Simulation summary

Task: estimate the PBEsol on HSE06 geometries result for substitutional Ca on the Ga site neighboring substitutional Mg on the Ga site in wurtzite gallium(III) nitride (P6$_3$mc, No. 186) (charge 0, spin 1, about C1 symmetry, nucleus: Ca with 4 N at 2.19 to 2.27 Å, part of the defect, 2.23 Å from the atom with the most spin) (remark: the isotropic part lacks core polarization).
Answer: A$_{iso}$(⁴³Ca) 2.10 MHz and anisotropic ⁴³Ca hyperfine constant b (A∥ = a + 2b) -2.74 MHz